First-principles data

## GaCoFe₂ [P4/mmm, #123], Ru_Co, 1 in 8
DFT-PBEsol results
lattice parameter a: 3.540 Å
lattice parameter c: 3.717 Å
average nearest-neighbor distance at the 12-coordinate dopant site: 2.586 Å
change in average atomic volume: 1.248 %

## Ni₂Pt₃Co [C2/m, #12], (1 0 0) face, 19.4 Å film
PBEsol+SOC results
remark: doubtful: it includes the strain energy of another functional's geometry
surface energy σ: 1.95 J/m²

## SrBiF5 [C2/c]
SevenNet-l3i5 (machine-learned potential) results
remark: without LO-TO splitting
highest optical phonon frequency at Γ: 426 cm-1

## Pt₄S₃Se₅, N_Se (site 4 of 5) in a sheet, 10% N
DFT-HSE06 results
calculated largest gap near EF: 1.240 eV
calculated HOMO-LUMO energy gap ΔEHL: 0.000 eV